Simulation summary

| crystal | system | functional | remark | In 3d core-level shift (CLS) from the mean In binding energy in the pristine film [eV] |
|---|---|---|---|---|
| InGaZnO4 in the amorphous state | In atom (with a share of the trapped electrons; neighbours O at 2.15, 2.15, 2.22, 2.23 and 2.50 Å; nearest metal In at 2.98 Å; 2.0 Å from the defect) at an O vacancy holding one H (charge -1; as H on metal; the missing O was bonded to 2 Ga and 1 Zn; nearest metals In at 2.0 Å, In at 2.1 Å, In at 2.4 Å, Ga at 2.8 Å and Ga at 3.5 Å) | r²SCAN ΔSCF | not checked against measurements; a learned potential made the glass; it may ionize in a larger cell; metals trap two of the electrons, and in HSE06 such forms are almost never as stable as charge +1; without the cell's charged background, about 0.2 eV higher per unit of positive charge | -0.43 |